DFT results

β-Si3N4, C replacing N next to C replacing Si, charge +3, on the N site with 3 Si at 1.73 to 1.74 Å, atom: N with 1 C at 1.32 Å and 2 Si at 1.78 to 1.95 Å, 1.3 Å from the defect by DFT-r2SCAN => Bader charge of N (ground state) -1.76 e, change in the Bader charge of N (from the perfect crystal) 0.55 e